- Zn2Mg2Sr (C2/m, monoclinic): r2SCAN (remark: without LO-TO splitting) highest-frequency Γ mode without LO–TO splitting 248 cm-1